Simulation summary

wurtzite aluminium nitride, aluminum antisite on the nitrogen site (Al_N), charge -1, spin 1/2, about Cs symmetry, nucleus: Al with 4 Al at 2.25 to 2.27 Å, part of the defect and with the most spin by r²SCAN on HSE06 geometries (remark: the isotropic part lacks core polarization) → isotropic ²⁷Al hyperfine coupling a 19.9 MHz, axial ²⁷Al hyperfine coupling b (A∥ = a + 2b) 60.8 MHz
α-aluminum(III) oxide (R-3c), tin-on-aluminum substitution (Sn_Al), charge 0, spin 1/2, about C3 symmetry, nucleus: Al with 6 O at 1.82 to 1.99 Å, 3.19 Å from the atom with the most spin, mean of 3 alike by DD-PBE0 on HSE06 geometries (remark: this charge is never the stable one; the isotropic part lacks core polarization) → isotropic ²⁷Al hyperfine coupling a -3.15 MHz, axial ²⁷Al hyperfine coupling b (A∥ = a + 2b) 0.44 MHz